Simulation summary

[HSE06 on r²SCAN geometries] a-InGaZnO₄ cooled at a rate of 270 × 10¹² K/s, In atom (bonded to 6 O at 2.17 to 2.32 Å), defect-free, quenched sample 8 (remark: such values missed their lab check, which had only other elements; a learned potential made the glass): ¹¹⁵In NMR quadrupolar coupling parameter C_Q = -205 MHz